Simulation summary

Formula & Symmetry & Case & Theory & Remark & Result \\
\hline
CdHgSTe & P3m1 & -1% biaxial strain in the (0001) plane & PET-OMat-S (machine-learned potential) & - & energy relative to the unstrained structure 1.405 meV per atom; average in-plane normal stress (+ tensile, − compressive) -0.719 GPa \\
Li₄YTaO₆ (lithium yttrium tantalum oxide) & C2 & +2.4% uniaxial deformation along [100] & SevenNet-0 (machine-learned potential) & - & energy relative to the unstrained structure 1.345 meV per atom; uniaxial stress (tension positive) 1.628 GPa \\
CrFe2 & Fmmm & +0.5% biaxial strain in the (001) plane & SevenNet-l3i5 (machine-learned potential) & doubtful: it relaxed to a cell whose proportions differ from the given one's by over 8% & energy relative to the unstrained structure 0.650 meV per atom; average in-plane normal stress (+ tensile, − compressive) 1.887 GPa \\
V₂Ta₅C₆Si & R3m & +3% biaxial strain in (0001), no Poisson relaxation & PET-OMat-S (machine-learned potential) & - & energy relative to the unstrained structure 36.11 meV per atom; average in-plane normal stress (+ tensile, − compressive) 15.70 GPa \\
ordered FeSe₀.₅Te₀.₅ & Pmmn & -2.4% uniaxial deformation along [001] & SevenNet-0 (machine-learned potential) & doubtful: it relaxed to a cell whose proportions differ from the given one's by over 8% & energy relative to the unstrained structure 1.066 meV per atom; uniaxial stress (tension positive) -0.885 GPa \\
IrCoSi₂ (iridium cobalt silicide) & P2₁ & +1% biaxial strain in (001), no Poisson relaxation & PBEsol & - & energy relative to the unstrained structure 4.073 meV per atom; average in-plane normal stress (+ tensile, − compressive) 5.432 GPa \\
MgZn3O4 & R3m & -3% uniaxial strain along [1-100], other dimensions held & MACE-MPA-0+D3(BJ) (machine-learned potential) & - & energy relative to the unstrained structure 7.357 meV per atom; uniaxial stress (tension positive) -6.505 GPa \\
Al₆N₅P & Cm & -2% isotropic strain within the (001) plane & MACE-MPA-0 (machine-learned potential) & - & energy relative to the unstrained structure 8.277 meV per atom; average in-plane normal stress (+ tensile, − compressive) -5.582 GPa \\
GaAlN2 & R-3m & +2% biaxial strain in the (0001) plane & LDA & - & energy relative to the unstrained structure 13.75 meV per atom; average in-plane normal stress (+ tensile, − compressive) 12.79 GPa \\
ZrSn₃C₄ (zirconium tin carbide) & P4̄3m & +0.5% uniaxial deformation along [001] & SevenNet-0 (machine-learned potential) & - & energy relative to the unstrained structure 0.146 meV per atom; uniaxial stress (tension positive) 0.572 GPa \\
Ti₂W₅ intermetallic & Fmmm & -0.75% uniaxial deformation along [001] & PET-MAD-S 1.6 (machine-learned potential) & - & energy relative to the unstrained structure 0.631 meV per atom; uniaxial stress (tension positive) -1.665 GPa \\
LiZrNbAg & Pmm2 & +2% biaxial strain in the (100) plane & PBEsol+D3(BJ)-ATM & doubtful & energy relative to the unstrained structure 8.144 meV per atom \\
InGa₂AlSb₄ (indium gallium aluminum antimonide) & R3m & +3% axial strain along [0001] at fixed cross-section & SevenNet-0 (machine-learned potential) & - & energy relative to the unstrained structure 5.447 meV per atom; uniaxial stress (tension positive) 1.777 GPa \\
SnSiO4 & P21 & -0.5% biaxial strain in the (010) plane & SevenNet-l3i5+D3(BJ) (machine-learned potential) & - & energy relative to the unstrained structure 0.130 meV per atom; average in-plane normal stress (+ tensile, − compressive) -0.302 GPa \\
InGaAsSb & R3m & +3% uniaxial deformation along [0001] & revTPSS & - & energy relative to the unstrained structure 6.864 meV per atom; uniaxial stress (tension positive) 2.683 GPa \\
RhCo₄Ag intermetallic & P6̄ & +3% isotropic strain within the (101̄0) plane & MACE-MPA-0 (machine-learned potential) & - & energy relative to the unstrained structure 17.81 meV per atom; average in-plane normal stress (+ tensile, − compressive) 7.199 GPa \\